Simulation summary

When the neutral $\mathrm{V_{Zn}}$ defect in Hg$_2$ZnSe$_3$ (Cc, no. 9) (Zn-rich) is calculated with r2SCAN+rVV10, the E$_{form}$ is 3.02 eV. When a neutral La vacancy in La2SiO5 (C2/c) (site 8f at 0.15 0.12 0.83, La-rich) is calculated with r²SCAN, the E$_{form}$ is 12.66 eV. When a neutral B vacancy in Mo2FeB2 (P4/mbm) (B-rich) is calculated with r²SCAN, the E$_{form}$ is 1.69 eV. We ran r2SCAN+rVV10 on the neutral $\mathrm{V_{As}}$ defect in ordered In$_{0.75}$Al$_{0.25}$As (P-43m, no. 215) (As-rich) and found that its E$_{form}$ is 3.08 eV. We ran r²SCAN on the neutral $\mathrm{V_{O}}$ defect in RbBe$_2$(BO$_3$)F$_2$ (R-3c, no. 167) (O-rich) and found that its E$_{form}$ is 7.27 eV. We ran r²SCAN on the neutral $\mathrm{V_{Y}}$ defect in Y$_{10}$IrAl$_3$ (P6$_3$/mmc, no. 194) (site 2a at 0 0 0, Y-rich) and found that its E$_{form}$ is 1.21 eV. When the neutral $\mathrm{V_{In}}$ defect in Ti$_2$InN MAX phase (In-rich) is calculated with r²SCAN, the E$_{form}$ is 1.71 eV. When the neutral $\mathrm{Vac_{V}}$ defect in CaV$_2$O$_6$ (C2/m, no. 12) (V-rich) is calculated with r²SCAN, the E$_{form}$ is 11.55 eV. When the neutral $\mathrm{Vac_{Mo}}$ defect in V$_5$Mo$_4$Mn (P4/mmm, no. 123) (site 2h at 0.5 0.5 0.1, Mo-rich) is calculated with r²SCAN (remark: ends as V on Mo's site beside a vacancy of V), the E$_{form}$ is 3.62 eV. When the neutral $\mathrm{Vac_{V}}$ defect in VAs$_2$ (C2/m, no. 12) (V-rich) is calculated with r²SCAN, the E$_{form}$ is 3.68 eV. When the neutral $\mathrm{V_{Si}}$ defect in Sr$_2$CuSi$_2$O$_7$ (P-42$_1$m, no. 113) (Si-rich) is calculated with r²SCAN, the E$_{form}$ is 11.69 eV. When the neutral $\mathrm{V_{Zn}}$ defect in CaZnSi$_3$O$_8$ (P-1, no. 2) (Zn-rich) is calculated with r²SCAN, the E$_{form}$ is 7.36 eV.